Q: What does GW (G₀W₀@PBE) give for Cu1 La1 O1 Se1 (space group P4/nmm)?
A: The calculated E_g (direct) is 2.488 eV.
When it is measured, the band gap is 2.8 eV (ZrCuSiAs type).

Task: estimate the HSE06@PBE result for ordered In0.5Al0.5As (space group Pmn21).
Answer: calculated E_g (direct) 1.310 eV

Q: What does PBE give for a two-dimensional (2D) nanosheet of ordered In0.5Ga0.5S0.5Se0.5 (biaxially strained in plane by -0.75%)?
A: The calculated E_g (direct) is 1.340 eV.

Q: What does PBE give for Ag1 La3 S7 Si1 (space group P63) ((0001) plane strained biaxially by -1.5%, remaining dimensions unchanged)?
A: The calculated E_g (direct) is 2.089 eV.

Q: What does LDA give for a two-dimensional (2D) nanosheet of Se1 Sn1 (biaxially strained in plane by +2.25%)?
A: The calculated E_g (direct) is 1.060 eV.

Q: What does HSE06@PBE give for half-Heusler LiZnP (+1.5% uniaxial deformation along [110])?
A: The calculated E_g (direct) is 2.523 eV.

Q: What does HSE06@PBE give for a two-dimensional (2D) nanosheet of Bi2 Se1 Te2 (+2% in-plane uniaxial strain perpendicular to the shortest lattice vector, other dimensions fixed)?
A: The calculated E_g (direct) is 1.680 eV.

Q: What does LDA give for Al5 As6 In1 (space group P3m1)?
A: The calculated E_g (direct) is 0.881 eV.

Task: estimate the HSE06@PBE result for Cl1 H1 Li2 O1 (space group Pnma).
Answer: calculated E_g (direct) 6.982 eV

Q: What does HSE06 give for CuAlC2O6 (space group R-3)?
A: The calculated E_g (direct) is 3.460 eV.

Task: estimate the GW (G₀W₀@PBE) result for ordered Ge0.5Si0.5O2 (space group Cmmm).
Answer: calculated E_g (direct) 5.051 eV

Q: What does HSE06@PBE give for C1 O6 Si1 Sr2 (space group R32) ((0001) plane strained biaxially by +3%, remaining dimensions unchanged)?
A: The calculated E_g (direct) is 4.947 eV.

Task: estimate the PBE result for wurtzite AlAs.
Answer: calculated E_g (direct) 1.681 eV
In experiments on AlAs (zincblende, F-43m), the smallest direct gap is 3.14 eV (300 K, transmission).

Q: What does PBEsol give for WMoO6 (space group Fm-3m) (+2.4% biaxial strain in the (001) plane, other dimensions held) (remark: doubtful: the gap is so narrow that the bands may be crossed or inverted)?
A: The calculated E_g (direct) is 0.086 eV.

Q: What does r²SCAN+D3(BJ) give for ordered GaSe0.625S0.375 (space group P3m1)?
A: The calculated E_g (direct) is 1.324 eV.

Q: What does HSEsol give for Nb2 O10 Ta1 V1 (space group P1) (-4.5% (010) biaxial strain)?
A: The calculated E_g (direct) is 2.942 eV.